First-principles data

TaNb2Al2 [P4/mbm] by r2SCAN → modulus of rigidity (G) 114 GPa, elastic modulus 280 GPa, Poisson's ratio 0.23, density ρ 8.24 g/cc, bulk modulus (K) 173 GPa, A^U 0.13
Mg₂Ni₇P₄ [Pmn2₁, No. 31] by r2SCAN → Drude plasma energy ħΩ_p 2.36 eV, Fermi velocity vF (rms) 2.30 ×10⁵ m/s, figure of merit ρ0λ 22.0 ×10⁻¹⁶ Ω m², smallest principal plasma frequency 1.83 eV, largest principal plasma frequency 2.96 eV, product of resistivity and electron mean free path along the most favourable axis 14.4 ×10⁻¹⁶ Ω m²
Ag₆In₅La₃ [Immm, No. 71] by r2SCAN → absorption cross section per unit volume of a small sphere in water from 400 to 700 nm 21 μm²/μm³, absorption cross section per unit volume of a small sphere in water from 700 to 1350 nm 5.7 μm²/μm³
KO₉PtS₂ [P-1, No. 2] by HSE06 → theoretical Eg 0.00 eV
SrLa2Fe2O7 [I4mm] by r2SCAN+U → electron density-of-states effective mass 19 mₑ, effective density of states in the conduction band at 300 K 2.1e+21 cm^-3, gap to the next-higher conduction band in the same spin channel 0.00 eV, hole effective mass 0.93 mₑ, hole DOS effective mass 4.0 mₑ, effective density of states at the valence band edge at 300 K 2e+20 cm^-3
P₂RuV [Pmc2₁, No. 26] by r2SCAN → V/N 13.4 Å³ per atom
InOY₃ [I4/mmm, No. 139] by r2SCAN → minimum Y–O interatomic distance 2.22 Å, closest Y–Y contact distance 3.26 Å, minimum Y–In interatomic distance 3.27 Å
Ca₄Pt₂Zn₃ [C2/m, No. 12] by r2SCAN → lightness in the CIE L*a*b* color space 84, CIELAB a* (+ red, − green) -4, b* coordinate in CIELAB colour space 10, CIELAB chroma C* 11
CaSO4·2H2O [C2/c] by r2SCAN+rVV10 shifted to the HSE06 gap → refractive index n (λ → ∞) 1.56, high-frequency dielectric constant 2.42, index of refraction at 589 nm 1.57, zero-frequency electronic birefringence Δn(0) 0.015, birefringence at a wavelength of 589 nm 0.015, Abbe number 85; vs measured: refractive index 1.52 (gypsum, at 589 nm, single value), size of the birefringence 0.01 (gypsum, at 589 nm, massive alabaster variety)
AuCu₄Ga [Pmmn, No. 59] by r2SCAN → spectral reflectance R(λ) at 450 nm 53 %, spectral reflectance R(λ) at 550 nm 61 %, spectral reflectance R(λ) at 633 nm 80 %, spectral reflectance R(λ) at 650 nm 83 %
LuNiB4 [Pbam] by r2SCAN → ⟨ε2^inter⟩ (800–2500 nm) 28
Cu₃Mg₂Pt [R-3m, No. 166] by r2SCAN → hyperbolic bandwidth 0.00 eV, ⟨ε2^inter⟩ (800–2500 nm) 60